Calculated properties

| compound | symmetry | case | theory | remark | electron-wind coefficient K, the wind's effective charge times the resistivity (negative if pushed along the electron flow) (current along the jump) [μΩ cm] |
|---|---|---|---|---|---|
| Pd2Al3 | P-3m1 | jump of one host Al atom into a neighboring Al vacancy, 2.86 Å jump with fractional vector 0.33, 0.67, -0.29, from the 2d Al site to an equivalent one | LAK + a wind-force scattering model | the same calculation in r2SCAN missed its lab check; its sign is often wrong in transition metals | -152 |
| PdAl | P2₁3 | hop of a host Al atom into an adjacent Al vacancy, 3.01 Å hop along (-0.19, 0.31, 0.5) in fractional coordinates | PBEsol + a wind-force scattering model | the same calculation in r2SCAN missed its lab check; its sign is often wrong in transition metals | -76 |